Simulation summary

Task: estimate the GW (G0W0@PBEsol) result for LiAlO2 (space group R3m).
Answer: calculated lowest direct bandgap 7.878 eV

Q: What does r2SCAN give for wurtzite InSb (remark: doubtful: the gap is so narrow that the bands may be crossed or inverted)?
A: The calculated lowest direct bandgap is 0.052 eV.
In the lab, InSb (F-43m) shows a band gap of 0.17 eV (298 K, direct).